crystal, space group, case, functional, remark, surface formation energy [J/m^2]
orthorhombic Ag2SiTe3(010) surface, No. 36, 11.4 Å thin film, PET-OMat-S (machine-learned potential), -, 0.15
BaFeTeO6, P312, "(11-20) surface, 5.1 Å film", r2SCAN+rVV10, doubtful: it includes the strain energy of another functional's geometry, 0.84
Y3AgAl3Ge2, P-62m, "(10-10) surface, 18.1 Å film", PET-OMat-S (machine-learned potential), -, 1.01
SrAuAg, P-6m2, "(11-20) surface, 9.4 Å film", PBEsol, -, 0.86